When Ag2CuSn (Pmm2) is calculated with PET-OMAD-S (machine-learned potential) (remark: without LO-TO splitting), the ω_max(Γ) is 181 cm^-1.